DFT results

Task: estimate the DFT (r2SCAN) result for a pair made of a substitutional nitrogen impurity at the phosphorus site and a substitutional oxygen impurity at the phosphorus site (NP–OP) in zinc-blende indium(III) phosphide in F-43m (charge +1, Cs symmetry) (remark: the structure may be metastable in r2SCAN).
Answer: shortest N–In bond length at the defect (64-site supercell, single k-point) 2.169 Å, mean bond length d_O–In from the defect O to its 3 nearest In atoms (64-atom host supercell, 1×1×1 k-mesh) 2.210 Å and total spin magnetic moment 0 μB